Calculated properties

r2SCAN+rVV10 predicts that polar orthorhombic (Pca21) Hf0.5Zr0.5O2 with Ce on 6.25% of the cation sites (+3% biaxially strained (001) film, disorder represented by a single Hf15Zr15Ce2O64 SQS, concerted polarization flip via Pbcm as the oxygens pass between cations from one side of their plane to the other) (remark: not checked against measurements) has a ferroelectric switching barrier of 157.8 meV per formula unit, an end-point energy difference of the switching path (final minus initial) at fixed dopant arrangement of 0.2 meV per formula unit and a spontaneous polarization Ps (half the switched charge along c) of 74.6 μC/cm².
PBEsol predicts that Y-doped polar orthorhombic HfO2 (Pca2₁) with Y on 6.25% of cation sites and charge-compensating vacancies on 1.56% of O sites (+1% biaxially strained (111) film, disorder represented by a single Hf30Y2O63 SQS, concerted polarization flip via Pbcm as the oxygens pass between cations from one side of their plane to the other) (remark: not checked against measurements) has a ferroelectric switching barrier of 169.4 meV per formula unit, an end-point energy difference of the switching path (final minus initial) at fixed dopant arrangement of -0.1 meV per formula unit and a spontaneous polarization Ps (half the switched charge along c) of 68.3 μC/cm².
LDA predicts that polar orthorhombic (Pca21) Hf0.5Zr0.5O2 with Sc on 12.5% of the cation sites and W on 6.25% of the cation sites (stress-free, one quasi-random Hf13Zr13Sc4W2O64 cell, lowest unconstrained path found for polarization reversal in 32 formula units) (remark: not checked against measurements) has a ferroelectric switching barrier of 31.0 meV per formula unit.
LDA gives wurtzite GaN with Be on 8.33% of the cation sites and Hf on 8.33% of the cation sites (stress-free, one quasi-random Ga40Be4Hf4N48 cell, lowest unconstrained path found for polarization reversal in 48 formula units) (remark: not checked against measurements) a ferroelectric switching barrier of 101.8 meV per formula unit.
r²SCAN gives Tm-doped polar orthorhombic Hf0.5Zr0.5O2 (Pca2₁) with Tm on 6.25% of cation sites and charge-compensating vacancies on 1.56% of O sites (σ = 0, Hf15Zr15Tm2O63 SQS (one configuration), homogeneous P reversal through Pbcm, O anions traversing the metal planes) (remark: not checked against measurements) a ferroelectric switching barrier of 160.3 meV per formula unit, an end-point energy difference of the switching path (final minus initial) at fixed dopant arrangement of 3.4 meV per formula unit and a spontaneous polarization Ps (half the switched charge along c) of 67.6 μC/cm².
r2SCAN+rVV10 gives polar orthorhombic (Pca21) HfO2 with Y on 6.25% of the cation sites and Mo on 3.12% of the cation sites (σ = 0, Hf29Y2MoO64 SQS (one configuration), homogeneous P reversal through Pbcm, O anions traversing the metal planes) (remark: not checked against measurements) a ferroelectric switching barrier of 159.5 meV per formula unit, an end-point energy difference of the switching path (final minus initial) at fixed dopant arrangement of 1.7 meV per formula unit and a spontaneous polarization Ps (half the switched charge along c) of 67.9 μC/cm².
r²SCAN gives wurtzite AlN co-doped with Zn (16.7% of cation sites) and Zr (16.7% of cation sites) ((0001) film, +2% biaxial strain, Al32Zn8Zr8N48 SQS cell, homogeneous polarization switching via the h-BN-like structure) (remark: not checked against measurements) a ferroelectric switching barrier of 207.7 meV per formula unit, an end-point energy difference of the switching path (final minus initial) at fixed dopant arrangement of -7.2 meV per formula unit and a spontaneous polarization Ps (half the switched charge along c) of 107.9 μC/cm².
LDA gives Y-doped wurtzite ZnO with Y on 12.5% of cation sites and charge-compensating vacancies on 6.25% of cation sites (zero stress, one Zn39Y6O48 SQS supercell, coherent switching path through the planar layered-hexagonal structure) (remark: not checked against measurements; includes an atom's hop to another site) a ferroelectric switching barrier of 122.5 meV per formula unit and an end-point energy difference of the switching path (final minus initial) at fixed dopant arrangement of 29.7 meV per formula unit.
LDA predicts that polar orthorhombic (Pca21) HfO2 with Sn on 6.25% of the cation sites ((111) film, 0% biaxial strain, Hf30Sn2O64 SQS cell, homogeneous polarization switching via the tetragonal phase) (remark: not checked against measurements) has a ferroelectric switching barrier of 76.8 meV per formula unit, an end-point energy difference of the switching path (final minus initial) at fixed dopant arrangement of 0.6 meV per formula unit and a spontaneous polarization Ps (half the switched charge along c) of 55.6 μC/cm².
LDA gives polar orthorhombic (Pca21) HfO2 with Al on 6.25% of the cation sites and Ta on 6.25% of the cation sites ((001) film, -2% biaxial strain, Hf28Al2Ta2O64 SQS cell, homogeneous polarization switching via the tetragonal phase) (remark: not checked against measurements) a ferroelectric switching barrier of 84.6 meV per formula unit, an end-point energy difference of the switching path (final minus initial) at fixed dopant arrangement of 1.7 meV per formula unit and a spontaneous polarization Ps (half the switched charge along c) of 59.2 μC/cm².